Simulation summary

- hexagonal Hf [P6_3/mmc], interstitial F atom, F at its preferred site, with 6 Hf in its coordination shell: r²SCAN smallest ħω of the three localized F modes in a rigid host lattice 32 meV, F vibrational energy ħω (middle of three modes, frozen host lattice) 32 meV, ħω_max of the three F modes (fixed host) 35 meV